Simulation summary

With r²SCAN, we obtain for KTlO2 (R-3m, #166) a density of 7.28 g/cm³, an energy above competing phases of -131 meV/atom and a cohesive energy of 3.34 eV/atom.
With r²SCAN, we obtain for RaBa3Ta2O9 (P321, #150) a density of 7.48 g/cm³ and a cohesive energy of 6.46 eV/atom.